Calculated properties

Compound, Space group, Case, Theory, Remark, Result
gaseous SnH2Ph, -, name: dihydrido(phenyl)tin, binary-encounter-Bethe (BEB) theory on G0W0 levels//ωB97X-D3(BJ), not checked against measurements, total electron-impact ionization cross section at 50 eV 18.9 Å²; total electron-impact ionization cross section at 70 eV 19.3 Å²; total electron-impact ionization cross section at 100 eV 18.3 Å²; total electron-impact ionization cross section at 200 eV 14.0 Å²; total electron-impact ionization cross section at 500 eV 7.99 Å²; total electron-impact ionization cross section at 1000 eV 4.79 Å²
In-Ga-O in the amorphous phase (In:Ga at. ratio 1:1), -, "O atom (neighbours Ga at 1.96 Å (which has 5 O), In at 2.15 Å (5 O), In at 2.21 Å (4 O), In at 2.31 Å (6 O); 2.65 Å from the defect) at an O vacancy holding one H (charge +1; as H on metal; the missing O was bonded to 2 In and 1 Ga; nearest metals Ga at 1.7 Å, In at 2.2 Å, In at 2.3 Å, In at 3.6 Å and In at 3.7 Å)", r2SCAN, such values missed their lab check; a learned potential made the glass, ¹⁷O quadrupolar coupling constant C_Q -2.63 MHz; asymmetry η_Q of the quadrupole coupling tensor 0.80
non-crystalline In–Ga–Zn oxide with [In]:[Ga]:[Zn] = 4:1:1, -, "O atom (bonded to 3 In; 3.92 Å from the defect) at an O vacancy holding one H (charge +1; as H on metal; the missing O was bonded to 4 In; nearest metals In at 2.1 Å, In at 2.3 Å, In at 2.5 Å, In at 2.6 Å and Ga at 3.3 Å)", r2SCAN, "not checked against measurements; a learned potential made the glass; without the cell's charged background, about 0.2 eV higher per unit of positive charge; with the core hole its sign may differ", "initial-state O 1s core-level shift (CLS) from the mean O binding energy in the defect-free film -0.15 eV; O 1s BE shift (initial state only, same atom, defective minus pristine) 0.14 eV"
non-crystalline In–Ga–Zn oxide with [In]:[Ga]:[Zn] = 1:4:1, -, "Ga atom (bonded to 4 O at 1.83 to 1.89 Å), pristine, quenched model 7", HSE06 on r²SCAN geometries, such values missed their lab check; a learned potential made the glass, quadrupole interaction constant C_Q of the ⁷¹Ga nucleus 7.7 MHz
AcOOH-mediated oxidation of the silicon model compound SiF3–Si(OH)3 at its Si–Si bond in water, -, multistep oxidation in 1 M etchant with 3 extra explicit solvent waters, LC-ωPBE-D3(BJ)/SMD//B3LYP-D4, this method missed its lab check; the change with temperature is unreliable, log10 of the pseudo-first-order Eyring rate constant per bond in s⁻¹ at 80 °C and 1 mol/L etchant 3.1
AlH(CH3)2 + NiCl2 → AlH(CH3)2Cl + NiCl reaction with all species adsorbed on Al-terminated Ni2Al3(10-11), -, -, optB88-vdW//rev-vdW-DF2, the same calculation in rev-vdW-DF2 missed its lab check, ΔE‡ from the separately adsorbed reactants 0.35 eV
amorphous Al2O3 on amorphous InGaZnO4, -, O atom (bonded to 1 Al at 1.77 Å and 2 In at 2.02 to 2.15 Å; 3.1 Å from the defect's centre; 2.0 Å into the amorphous InGaZnO4 from the interface) at an O vacancy with added S (charge 0; 1.6 Å into the amorphous InGaZnO4 from the interface) in a stack, r²SCAN ΔSCF on HSE06 geometries, atoms' shifts narrowly missed their lab check; one small model of the interface, XPS binding-energy shift of O 1s from the same atom's defect-free value 0.30 eV
gaseous SbCl3(SMe2), -, name: trichloro(dimethyl sulfide)antimony, ωB97M-V without VV10//ωB97X-D3(BJ), -, magnitude of the dipole moment 5.03 D
4H-SiC, P63mc, "Ca on Si's site, 4H polytype, charge +1, spin 3/2, on the quasi-cubic site of Si, about Cs symmetry", PBEsol on HSE06 geometries, a state with opposed spins is lower; the ground state is unsure, total spin population on the C atoms 2.59 electrons; total spin population on the Ca atoms 0.21 electrons; total spin population on the Si atoms 0.20 electrons
P21/c Hf0.5Zr0.5O2 with 3.12% of the cations replaced by Ca and 6.25% by Ta, -, "zero pressure, one Zr15Hf14Ta2CaO64 SQS", r2SCAN, not checked against measurements, smallest pseudocubic lattice constant 5.130 angstrom; middle pseudocubic lattice parameter 5.203 angstrom; longest pseudocubic lattice parameter 5.310 angstrom
"Si nitride Si-N bond cleavage by HF2⁻ (Si(NH2)3-NH2 cluster, aqueous phase)", -, "extra explicit waters: 4, etchant: 1 M, mechanism: associative", PBE0-D3(BJ)/SMD//B3LYP-D4, this method missed its lab check; the change with temperature is unreliable; ωB97M-V's Si-N barriers are far below those from measured etch rates, log10 of the pseudo-first-order Eyring rate constant per bond in s⁻¹ at 80 °C and 1 mol/L etchant 6.6
individual Mo adatom on Al(111) at +3% (tensile) in-plane biaxial strain, -, -, transition-state theory on r²SCAN+rVV10, "not checked against measurements; functionals disagree on its spin; the prefactor is assumed, and may be tenfold off", adatom-surface atom exchange rate per path at 25 °C 1.7e+10 s⁻¹; adatom-surface atom exchange rate per path at 100 °C 6.1e+10 s⁻¹; adatom-surface atom exchange rate per path at 250 °C 2.6e+11 s⁻¹
baddeleyite (zirconium(IV) oxide), -, "complex of an Al substitutional on Zr and a Ge substitutional on Zr, charge -1, atom: O with 1 Al at 1.92 Å and 2 Zr at 2.13 to 2.17 Å, 1.9 Å from the defect", HSE06 ΔSCF on r²SCAN geometries, such values missed their lab check, O 1s BE shift referenced to the same crystallographic site in the pristine host -0.80 eV; ΔE_B(O 1s) relative to the perfect-crystal O site average -0.55 eV
a bilayer of PtSSe (Se-Pt-S from the bottom) on PtS2 midway between AbC AcB and AbC BaC stacking, -, "sites lettered from the bottom, anions in capitals, strained to a common lattice", LDA, not checked against measurements, "total energy minus that of the AbC AcB-stacked structure 40.16 meV per unit cell; interlayer separation measured between the facing planes of atoms 2.860 angstrom; Δφ (electrostatic potential in vacuum, above minus below) -487.2 mV"
reaction Zr(CH3)2Cp2* → Zr(CH3)2(Cp)* + (Cp)* on Al-terminated D023-ZrAl3(110), -, -, rev-vdW-DF2, "this method missed its lab check; the barrier may be far too high, as the path may not begin at the reactant's lowest pose; the saddle is mainly another motion than the bond's breaking", transition-state energy relative to the adsorbed reactant 1.29 eV; E_TS relative to the gas-phase reactant 0.53 eV
GaAlSb2, "P-4m2, no. 115", "Ru substitutional on Ga, ordered alloy", r²SCAN+rVV10 with HSE06 band edges, "spin-orbit coupling matters here, and is left out; less sure for a partly filled d or f shell", trap level E_t − E_v (+/0) 0.55 eV; trap depth E_c − E_t (+/0) 0.55 eV; trap level E_t − E_v (0/-) 0.87 eV; trap depth E_c − E_t (0/-) 0.23 eV